Simulation summary

We ran LDA on CdCl2-type NiO₂ (relaxed from C2/m) and found that its formation energy is -0.98 eV/atom.
When WP [P63mc] is calculated with PBE (remark: doubtful: it includes the strain energy of another functional's geometry), the formation energy is 0.11 eV/atom.
When Cu₂TaNbO₆ [R32] is calculated with LDA, the formation energy is -2.31 eV/atom.
We ran r²SCAN on Sn₃NbS₅Se₃ [P3m1] (remark: doubtful: it includes the strain energy of another functional's geometry) and found that its formation energy is -0.36 eV/atom.
We ran LDA on La2ScAlO6 [P4/mmm] (remark: doubtful: it includes the strain energy of another functional's geometry) and found that its formation energy is -3.65 eV/atom.
When PbSnO₂S [I4mm] is calculated with PBEsol, the formation energy is -0.87 eV/atom.
We ran MACE-MPA-0 (machine-learned potential) on La₂CdGeO₆ [P4/mmm] and found that its formation energy is -2.30 eV/atom.
We ran PBEsol on HfNbN₂ [Cm] and found that its formation energy is -1.62 eV/atom.
We ran PBE on Hf9V3WAs [P63/mmc] and found that its formation energy is -0.19 eV/atom.
When W3MoSe3Te5 [Pm] is calculated with PBE+D3(BJ), the formation energy is -0.26 eV/atom.
We ran SevenNet-0 (machine-learned potential) on Nb₂GeS [Imm2] and found that its formation energy is -0.68 eV/atom.
When BaAg₂O₂ [P3̄m1] is calculated with SevenNet-0 (machine-learned potential) (remark: doubtful: it relaxed to a cell whose proportions differ from the given one's by over 8%), the formation energy is -0.98 eV/atom.